Simulation summary

adsorbate-free α-Fe<sub>2</sub>O<sub>3</sub>(01-12), top Fe atom (originally bonded to 5 O) carrying 2 HCOO (the surface has 2 H on its O atoms), 1.35 nm² slab cell
functional: r2SCAN+rVV10
remark: a state may be metastable
atoms-in-molecules (AIM) Bader charge of Fe: 1.83 e
total Bader charge on the ligands: -1.40 e
outward relaxation of the Fe atom: 0.10 Å
shortest bond length between the Fe atom and the surface: 1.87 Å
number of bonds anchoring the iron atom to the surface that remain: 4

ordered Mg<sub>0.5</sub>Zn<sub>0.5</sub>O (Pmc2<sub>1</sub>), substitutional Fe on the Zn site, ordered phase of the alloy
functional: r2SCAN
Bader charge on Fe for defect charge state q = +1: 1.75 e
Bader charge on Fe for defect charge state q = 0: 1.33 e

FeF<sub>3</sub>(01-12), fivefold site, top Fe atom (originally bonded to 5 F) carrying 2 Cl (the surface has 2 F fewer), 1.33 nm² slab cell
functional: r2SCAN+rVV10
remark: a state may be metastable
atoms-in-molecules (AIM) Bader charge of Fe: 1.97 e
total Bader charge on the ligands: -1.05 e
outward relaxation of the Fe atom: 0.18 Å
shortest bond length between the Fe atom and the surface: 1.89 Å
number of bonds anchoring the iron atom to the surface that remain: 4

wurtzite BeO (P63mc), Fe on Be's site
functional: r2SCAN
Bader charge on Fe for defect charge state q = +2: 1.88 e
Bader charge on Fe for defect charge state q = +1: 1.77 e
Bader charge on Fe for defect charge state q = 0: 1.35 e
Bader charge on Fe for defect charge state q = -1: 0.77 e
Bader charge on Fe for defect charge state q = -2: 0.09 e
Bader charge on Fe for defect charge state q = -3: -0.67 e

silicon carbodiimide nitride (Si<sub>2</sub>CN<sub>4</sub>) (Aea2), substitutional Fe on the Si site
functional: r2SCAN
remark: this charge state isn't settled
Bader charge on Fe for defect charge state q = +1: 1.64 e